{"compound": "trigonal Lu3C2", "space_group": "P-3m1", "method": "optB88-vdW", "volume [Å3/atom]": 18}
{"compound": "trigonal SrMg2Bi2", "space_group": "P-3m1", "method": "BEEF-vdW", "volume [Å3/atom]": 33}
{"compound": "TiNb3C2N2", "space_group": "P4/mmm", "method": "r²SCAN+SOC", "volume [Å3/atom]": 11}
{"compound": "tetragonal YScIn2N4", "space_group": "P4mm", "system": "+1% biaxial strain in the (001) plane", "method": "HSE06", "volume [Å3/atom]": 13}
{"compound": "tetragonal BaSrAu2", "space_group": "P4/mmm", "method": "PET-OMat-S (machine-learned potential)", "volume [Å3/atom]": 31}
{"compound": "rhombohedral Nb2Ru3Sn2", "space_group": "R3m", "method": "r2SCAN", "volume [Å3/atom]": 18}
{"compound": "Li2RaGeSe4", "space_group": "I-42m", "method": "MS0", "volume [Å3/atom]": 27}
{"compound": "cubic Na3AuO", "space_group": "Pm-3m", "system": "+1% biaxial strain in the (001) plane", "method": "MACE-MPA-0 (machine-learned potential)", "volume [Å3/atom]": 21}